First-principles data

r2SCAN+D3(BJ) run on BiIn2SbTe6 in Pm, No. 6 finished: shortest bond length from In to its first coordination sphere = 2.875 Å, maximum distance from In to its first-shell neighbors = 3.147 Å
DFT-r2SCAN run on AsGaIn3PSb2 in Cm, No. 8 finished: shortest bond length from In to its first coordination sphere = 2.617 Å, maximum distance from In to its first-shell neighbors = 2.842 Å
DFT-r2SCAN run on Al3AsInN3 in Pm, No. 6 finished: shortest bond length from In to its first coordination sphere = 2.190 Å, maximum distance from In to its first-shell neighbors = 2.517 Å
DFT-HSE06 run on InN6ScW2 in Pm, No. 6 finished: shortest bond length from In to its first coordination sphere = 2.134 Å, maximum distance from In to its first-shell neighbors = 2.464 Å